Simulation summary

Task: estimate the r2SCAN+SOC result for Nb_Hf (next to 3 S and 3 Se) in ordered HfSSe0.25Te0.75 (P3m1) (1 out of 12) (remark: doubtful: it includes the strain energy of another functional's geometry).
Answer: substitution energy E_sub 2.49 eV

Task: estimate the HSE06 result for Ti2CSb (P63/mmc).
Answer: computed band gap 0.00 eV

Task: estimate the PET-MAD-S 1.6 (machine-learned potential) result for TaPt2 (I4/mmm).
Answer: lowest zone-center optical phonon frequency (negative if imaginary) 113.0 cm⁻¹

Q: What does PBEsol give for AcCuF6(11-20) surface (R-3m) (10.7 Å thick layer)?
A: The electron affinity χ is 8.12 eV.

Q: What does PBEsol give for a neutral Al vacancy (2-fold site) in SrNi2Al9 (P6/mmm) (24-atom cell, from the pure elements)?
A: The E_f is 1.00 eV.

Q: What does r2SCAN+SOC give for Zn_In in HfPdAgIn (F-43m) (1 out of 8) (remark: doubtful)?
A: The substitution energy E_sub is 0.34 eV.

Q: What does r2SCAN give for v_La× (site 1 of 3) in La3LuO6 (Pm) (30-atom supercell, elemental reference states)?
A: The E_f is 11.94 eV.

Task: estimate the TASK result for Mn2Co3Ge (Cmmm).
Answer: average DOS within approximately ±0.4 eV of the Fermi level 0.667 states/eV per atom, spin polarization ratio near the Fermi energy -27.76 % and largest on-site spin moment 3.644 μB

Q: What does r2SCAN+D3(BJ) give for Te_i× in ordered PtS0.8Se0.6Te0.6 (P3m1) (45 atoms/cell) (remark: doubtful: the cell, or its vacuum, may be too small for this result)?
A: The maximum change in position of a host atom is 0.959 angstrom.

Task: estimate the r2SCAN result for ZrTaO4(001) surface (P21/c) (5.3 Å thick layer).
Answer: average DOS within approximately ±0.2 eV of the Fermi level 0.498 states/eV per atom

Task: estimate the HISS result for Pt4Cu3(100) surface (I4/mmm) (6.8 Å thick layer) (remark: doubtful: it includes the strain energy of another functional's geometry).
Answer: E_surf 1.77 J/m2

Q: What does r2SCAN give for Sr2LaMg3Pd6Hg3 (F222)?
A: The ΔEf is -0.59 eV atom⁻¹.

Task: estimate the r2SCAN+SOC result for Cd5S2SeTe2 (Cm) (remark: doubtful: it includes the strain energy of another functional's geometry).
Answer: ΔEf -0.68 eV atom⁻¹

Task: estimate the r2SCAN+D3(BJ) result for CaHfO3 (R-3).
Answer: computed smallest valence-to-conduction band gap at the same k-point 5.745 eV

Q: What does PBEsol give for Ga_Pt (next to 3 Cu and 9 Pt) in Pt6Pd2Cu (P-6m2) (16.7% Ga-doped)?
A: The average DOS within approximately ±0.4 eV of the Fermi level is 1.089 states/eV per atom.

Q: What does HSE06 give for Ni9Ga3B2C (P-3m1)?
A: The computed band gap is 0.00 eV.